[optB88-vdW] Y2PF3 in Cmmm, C substituting for P, 1 in 4 (remark: doubtful: it includes the strain energy of another functional's geometry): substitution energy = 3.4 eV
[DFT-PBE] cubic Mo6AlSi in No. 200, Ge-for-Si substitution, on 1 of 4 sublattice sites: substitution energy = 0.6 eV
[AM05] ZrSSe in Imma, P substituting for Se, 1 in 8 (remark: doubtful: it includes the strain energy of another functional's geometry): substitution energy = 2.1 eV
[DFT-PBEsol] hexagonal ordered Hf0.5Zr0.5 in No. 187, Ta-for-Hf substitution, on 1 of 18 sublattice sites: substitution energy = 0.6 eV
[WC] rutile HfO2 in No. 136, N-for-O substitution, on 1 of 16 sublattice sites (remark: doubtful: it includes the strain energy of another functional's geometry): substitution energy = 5.1 eV
[DFT-PBE] NiS in P-3m1, Se substituting for S, 1 in 18: substitution energy = 0.1 eV
[PET-OMat-S (machine-learned potential)] AgSnSe2 in R-3m, Cl substituting for Se, 1 in 14: substitution energy = -0.8 eV
[PET-MAD-S 1.6 (machine-learned potential)] trigonal In3NPAs in No. 156, S-for-P substitution, on 1 of 4 sublattice sites: substitution energy = -0.8 eV
[DFT-PBEsol] rhombohedral ordered MgS0.5Se0.5 in No. 160, Cd-for-Mg substitution (next to 3 S and 1 Se), on 1 of 14 sublattice sites: substitution energy = 1.5 eV
[PET-OMat-S (machine-learned potential)] monoclinic Ge3Sb2Se6 in No. 8, Si-for-Sb substitution (site 1 of 2), on 1 of 6 sublattice sites (remark: doubtful: it includes the strain energy of another functional's geometry): substitution energy = 0.2 eV
[MACE-MPA-0 (machine-learned potential)] D019 WCo3 in No. 194, Mo-for-W substitution, on 1 of 6 sublattice sites: substitution energy = 0.2 eV
[PW91] orthorhombic Na4Au2CSe in No. 38, Te-for-Se substitution, on 1 of 4 sublattice sites (remark: doubtful: it includes the strain energy of another functional's geometry): substitution energy = 0.6 eV